Compound	System	Method	Remark	Normal component of the 2D stress tensor along armchair (tension-positive convention) [N/m]	σ_2D along the zigzag direction (tensile > 0) [N/m]
single layer of SnS-type GeS	at +4% strain along the armchair axis with the other axis held, relaxed from a polar start	DFT (r2SCAN)	not checked against measurements	0.60	0.54
an SnS-type monolayer of SnSe	at +2% strain along the armchair axis with the other axis held, relaxed from a polar start	r2SCAN+rVV10	not checked against measurements	0.33	0.36
single layer of SnS-type SnTe	at +4% strain along the armchair axis with the other axis held, relaxed from a polar start	DFT (PBEsol)	not checked against measurements	1.22	0.77
single layer of SnS-type GeSe	at +2% strain along the armchair axis with the other axis held, relaxed from a polar start	DFT (PBEsol)	not checked against measurements	0.56	0.45